compound & system & method & remark & initial-state Zn 1s binding-energy shift (relative to its element's mean in the defect-free film) [eV] & initial-state Zn 1s binding-energy shift (relative to the same atom without the defect) [eV] \\
\hline
amorphous InGaZnO4 & Zn atom (bonded to 5 O; 3.62 Å from the defect) at an O vacancy (charge 0; the missing O was bonded to 3 In and 1 Ga; nearest metals Ga at 1.4 Å, In at 1.9 Å, In at 2.2 Å, In at 2.6 Å and Ga at 3.4 Å) & r2SCAN & not checked against measurements; a learned potential made the glass; with the core hole its sign may differ & 0.07 & 0.15 \\